DFT results

Q: What does r2SCAN+rVV10 give for the reaction Si-O + H2O → Si-OH + H-O of one molecule with one Si-O bond in amorphous SiO2 (at one 1.62 Å bond picked as typical, with the attacked Si bonded to 4 O, and the leaving O to 2 Si at an angle of 128° to the bond) (remark: barely checked against measurements; a learned potential made the glass; probably about 0.2 eV too low, to judge by coupled cluster on molecules)?
A: The transition-state energy (relative to the free gas and the empty glass) is 1.12 eV and the activation barrier (from the molecule's lowest state beside the bond) is 1.53 eV.

Task: estimate the r2SCAN+rVV10 result for Zr-for-Al substitution at the (10-10) 180° domain wall of wurtzite-structure AlN (the zigzag inversion boundary IDB*, charge +1, one defect per 185 Å² of wall, wall moving held flat) (remark: not checked against measurements; uncorrected for its images' field, which can attract the wall).
Answer: barrier for the wall to step through the defect (easier direction) 5.491 eV, barrier for the wall to step through the defect (harder direction) 5.517 eV, highest overall climb for the wall to pass the defect (easier direction) 6.071 eV and highest overall climb for the wall to pass the defect (harder direction) 6.072 eV

Q: What does r2SCAN meta-GGA give for the Σ3 (110) twist grain boundary in fcc Cu (remark: not checked against measurements; a lower structure may exist; the cut leaves faces that lie above the crystal's plain ones)?
A: The work of separation is 3.07 J/m².

Q: What does RPBE give for near-interface V_O, monoclinic HfO2(001) on amorphous SiO2 (6.0 Å into the amorphous SiO2 from interface 1, total charge 0, reaction: Si-Si + a free H atom → Si• + H-Si, or a bridge of H) (remark: one path at one site in one model; not checked against measurements)?
A: The forward barrier is 0.14 eV, the reverse barrier is 0.92 eV and the reaction energy (final less initial state) is -0.78 eV.